Simulation summary

r2SCAN meta-GGA predicts that a defect pair of O-site C and an O vacancy defect (C$_\text{O}$–v$_\text{O}$) in monoclinic HfO$_{2}$ in P2$_{1}$/c (O sites with 4 Hf ligands, mean bond length 2.20 Å, and 3 Hf ligands, mean bond length 2.08 Å, net spin moment 0 μB when the charge is 0 and 1 μB when it is -1) (remark: the host also self-traps holes; such energies were too low in their lab check) has a vertical emission energy for radiative hole capture at charge state -1 of 2.70 eV.